Simulation summary

AlTiSe3 (R3m, #160); r2SCAN+rVV10; formation enthalpy -1.13 eV/atom
BeSi2O5 (Ccc2, #37); r2SCAN+rVV10; formation enthalpy -3.02 eV/atom
Nb4VN5 (P63/mmc, #194); DFT-r2SCAN; formation enthalpy -1.31 eV/atom
Mg3MnScN4 (I-4m2, #119); DFT-r2SCAN; formation enthalpy -0.88 eV/atom
MnPtSi2 (P21/m, #11); DFT-PBEsol; formation enthalpy -0.56 eV/atom
Y3RuSb6 (Pmmn); r2SCAN+rVV10; formation enthalpy -0.79 eV/atom
NiPd2O3 (Pm); DFT-r2SCAN; formation enthalpy -0.70 eV/atom
LiSi2N3 (Cc); DFT-r2SCAN; formation enthalpy -1.26 eV/atom